compound  system  method  spontaneous polarization Ps (half the switched charge along c) [μC cm⁻²]
wurtzite ZnS alloyed with Mg at 33.3% of the cation sites  unstressed, one Zn32Mg16S48 SQS, uniform polarity inversion across the flat-layer hexagonal state  DFT (LDA)  62.7
aluminum-doped wurtzite ZnO (4.17% of the cation sites) with 2.08% compensating cation vacancies  unstressed, one Zn45Al2O48 SQS, uniform polarity inversion across the flat-layer hexagonal state  DFT-PBEsol  85.6